Task: estimate the r2SCAN result for the NiAl(110)/O-terminated α-quartz SiO$_2$(0001) coincidence interface with Co substituted on Al sites (solute replacing Al, d = 1.4 Å from the interface plane, solute density 1/1.74 nm⁻², coincidence cell 15:8, twist 30°, ε(SiO$_2$) = 2.9%, 0.8%) (remark: not checked against measurements; an idealized interface, with no sites tried inside the SiO2; the partner has distorted).
Answer: bulk-to-segregation-site energy difference for the solute, substitutional in bulk NiAl as reference (negative = exothermic segregation) -0.07 eV

Task: estimate the r2SCAN result for Ru_Al at the CSL interface between NiAl(110) and wurtzite AlN(000$\bar{1}$) with N termination of the AlN (most compressed Al site, solute density 1/0.93 nm⁻², coincidence cell 8:11, twist 12.4°, ε(AlN) = 3.7%, -2.7%) (remark: not checked against measurements; an idealized interface, with no sites tried inside the AlN).
Answer: bulk-to-segregation-site energy difference for the solute, substitutional in bulk NiAl as reference (negative = exothermic segregation) 0.41 eV